Calculated properties

At the DD-RSH-CAM level, F incorporated on the O sublattice (F_O) in HfO2 (hafnium oxide) [Pca21] (on the 4a site with 3 Hf + 1 O neighbours at a mean 2.21 Å) shows a shortest F–Hf bond length, q = +1 of 2.13 angstrom, an off-center distance of the F dopant, charge state +1 of 0.05 angstrom, a shortest F–Hf bond length, q = -1 of 2.19 angstrom and an off-center distance of the F dopant, charge state -1 of 0.08 angstrom.
According to r2SCAN+rVV10, the F interstitial (F_i) in 1T-hafnium disulfide [P-3m1] has a shortest F–Hf bond length, q = +1 of 2.08 angstrom and a shortest F–Hf bond length, q = -1 of 2.16 angstrom.